{"compound": "SnZnAu₂Te₄", "space_group": "I-42m", "system": "strained +3.38% in shear between [110] and [001]", "method": "PBEsol+D3", "density of states at the Fermi level [states/eV per atom]": 0.215}
{"compound": "VGeSi", "space_group": "I4mm", "method": "r2SCAN meta-GGA", "density of states at the Fermi level [states/eV per atom]": 0.392, "mean Fermi velocity [10⁵ m/s]": 5.389}
{"compound": "Pb2Ga2Te5", "space_group": "P-3m1", "method": "DFT-LDA", "remark": "doubtful", "density of states at the Fermi level [states/eV per atom]": 0.454}
{"compound": "WReS2Se2", "space_group": "P-6m2", "method": "SCAN", "density of states at the Fermi level [states/eV per atom]": 0.320, "spin polarisation near the Fermi level [%]": 56.75, "largest spin moment on one atom [μB]": 0.520}
{"compound": "AgTi₃", "space_group": "Pm-3m", "method": "DFT-LDA", "density of states at the Fermi level [states/eV per atom]": 2.067, "mean Fermi velocity [10⁵ m/s]": 1.652}
{"compound": "Cu", "space_group": "Fm-3m", "measured": "shear modulus = 48 GPa (polycrystal, 293 K), Young's modulus = 117 GPa (bulk material), C11 = 170 GPa (fcc), C12 = 121 GPa (fcc, single crystal, 298 K)", "method": "GGA-PBEsol", "density of states at the Fermi level [states/eV per atom]": 0.300, "mean Fermi velocity [10⁵ m/s]": 10.96, "shear modulus (Hill average) [GPa]": 58.23, "Young's modulus (Hill average) [GPa]": 156.2, "elastic constant C11 [GPa]": 204.0, "elastic constant C12 [GPa]": 144.5}
{"compound": "ZrNbCN", "space_group": "P4/mmm", "system": "under an applied pressure of 16 GPa", "method": "DFT-LDA", "density of states at the Fermi level [states/eV per atom]": 0.332, "mean Fermi velocity [10⁵ m/s]": 8.215}
{"compound": "Pt₆FeMn", "space_group": "P4/mmm", "system": "(100)-plane biaxial strain: +0.5%", "method": "GGA-PBEsol", "remark": "doubtful", "density of states at the Fermi level [states/eV per atom]": 0.765, "spin polarisation near the Fermi level [%]": -0.57}
{"compound": "Ni₂GeSi", "space_group": "Pmc2₁", "system": "under uniaxial strain of -2.4% in the [100] direction", "method": "GGA-PBEsol", "density of states at the Fermi level [states/eV per atom]": 0.306, "energy relative to the unstrained cell [meV/atom]": 1.811, "uniaxial stress, positive in tension [GPa]": -1.309}
{"compound": "Pd₃Ir", "space_group": "P-6m2", "method": "SCAN", "density of states at the Fermi level [states/eV per atom]": 1.677}
{"compound": "LaMg₇", "space_group": "P4/mmm", "system": "(001)-plane biaxial strain: +1%", "method": "DFT-LDA", "density of states at the Fermi level [states/eV per atom]": 0.553}
{"compound": "PtPdGeSi", "space_group": "Pm", "method": "GGA-PBE", "density of states at the Fermi level [states/eV per atom]": 0.268}
{"compound": "AgLaO₂", "space_group": "P-6m2", "method": "GGA-PBEsol", "density of states at the Fermi level [states/eV per atom]": 0.064}
{"compound": "Pb₆PAs₃", "space_group": "R-3m", "system": "(0001)-plane biaxial strain: +0.5%", "method": "LAK", "remark": "doubtful: the k-mesh, or the interpolation on it, may be too coarse", "density of states at the Fermi level [states/eV per atom]": 0.090}
{"compound": "vanadium(IV) selenide", "space_group": "P-3m1", "system": "lattice fixed to that of HfSe₂", "method": "r2SCAN meta-GGA", "density of states at the Fermi level [states/eV per atom]": 0.724, "mean Fermi velocity [10⁵ m/s]": 2.298, "spin polarisation near the Fermi level [%]": 78.79, "largest spin moment on one atom [μB]": 1.457}
{"compound": "NiCuSrAs₂", "space_group": "I-4m2", "system": "under uniaxial strain of -3% in the [100] direction", "method": "DFT-LDA", "density of states at the Fermi level [states/eV per atom]": 0.397}
{"compound": "FeCoZnSi", "space_group": "F-43m", "system": "at 6 GPa", "method": "PW91", "density of states at the Fermi level [states/eV per atom]": 1.321, "mean Fermi velocity [10⁵ m/s]": 2.110, "spin polarisation near the Fermi level [%]": -69.43, "largest spin moment on one atom [μB]": 2.257}
{"compound": "ruthenium oxide", "space_group": "I4₁/amd", "method": "GGA-PBEsol", "density of states at the Fermi level [states/eV per atom]": 0.704, "energy relative to the rutile structure [meV/atom]": 211.6}
{"compound": "MoFe", "space_group": "Pm-3m", "method": "r2SCAN meta-GGA", "density of states at the Fermi level [states/eV per atom]": 0.772, "mean Fermi velocity [10⁵ m/s]": 4.241, "spin polarisation near the Fermi level [%]": 15.17, "shear modulus (Hill average) [GPa]": 73.08, "Young's modulus (Hill average) [GPa]": 195.4, "elastic constant C11 [GPa]": 260.4}
{"compound": "Zr₂HfCN₂", "space_group": "P3m1", "system": "under an applied pressure of 4 GPa", "method": "GGA-PBE", "density of states at the Fermi level [states/eV per atom]": 0.310}
{"compound": "SnAgNi₂", "space_group": "Fm-3m", "method": "DFT-LDA", "density of states at the Fermi level [states/eV per atom]": 0.574, "mean Fermi velocity [10⁵ m/s]": 6.145}
{"compound": "NbTiBa₂O₆", "space_group": "P4/mmm", "system": "lattice fixed to that of Sr₂TiNbO₆", "method": "GGA-PBE", "density of states at the Fermi level [states/eV per atom]": 0.201}
{"compound": "NiCoSi", "space_group": "F-43m", "method": "r2SCAN meta-GGA", "density of states at the Fermi level [states/eV per atom]": 1.502, "mean Fermi velocity [10⁵ m/s]": 2.236, "spin polarisation near the Fermi level [%]": -71.08, "largest spin moment on one atom [μB]": 1.703}
{"compound": "molybdenum", "space_group": "Im-3m", "method": "WC", "density of states at the Fermi level [states/eV per atom]": 0.591, "mean Fermi velocity [10⁵ m/s]": 8.100}
{"compound": "Cu₄CsSe₃", "space_group": "P4/mmm", "system": "lattice fixed to that of CsAu₄Se₃", "method": "r2SCAN meta-GGA", "density of states at the Fermi level [states/eV per atom]": 0.466}
{"compound": "indium metal", "space_group": "Im-3m", "method": "GGA-PBEsol", "density of states at the Fermi level [states/eV per atom]": 0.466}
{"compound": "LuAuSn", "space_group": "P63mc", "method": "TPSS", "density of states at the Fermi level [states/eV per atom]": 0.152}
{"compound": "TiHfN₂", "space_group": "P-3m1", "system": "lattice fixed to that of HfMoN₂", "method": "AM05", "density of states at the Fermi level [states/eV per atom]": 0.560, "mean Fermi velocity [10⁵ m/s]": 4.080}
{"compound": "Hg₂AgAu", "space_group": "Pmm2", "system": "(001)-plane biaxial strain: -0.75%", "method": "GGA-PBE", "density of states at the Fermi level [states/eV per atom]": 0.331}
{"compound": "WPb2", "space_group": "P6422", "method": "r2SCAN meta-GGA", "density of states at the Fermi level [states/eV per atom]": 0.616, "shear modulus (Hill average) [GPa]": 36.25, "Young's modulus (Hill average) [GPa]": 97.45, "elastic constant C11 [GPa]": 132.0, "elastic constant C12 [GPa]": 71.41, "elastic constant C13 [GPa]": 89.68}
{"compound": "AuP", "system": "two-dimensional (2D) nanosheet", "method": "GGA-PBE", "remark": "doubtful", "density of states at the Fermi level [states/eV per atom]": 0.502}
{"compound": "Si5Ge2CSn2", "space_group": "Imm2", "system": "at 6 GPa", "method": "DFT-LDA", "density of states at the Fermi level [states/eV per atom]": 0.129}